First-principles data

crystal; symmetry; system; method; result
Al1 As3 Ga2; Imm2, #44; -1.6% biaxial strain in the (001) plane; GFN1-xTB (tight binding); "strain-induced change in total energy 3.235 meV atom⁻¹; avg. in-plane stress (+ = tension) -1.434 GPa"
Ga1 Ge2 In1 Te5; P3m1, #156; -; rev-vdW-DF2; "ρ_calc 6.311 g/cm³; mean NN distance 2.888 Å; cell parameter a 4.196 Å; c 16.70 Å; average nearest-neighbor distance at the 6-coordinate In site 3.017 Å"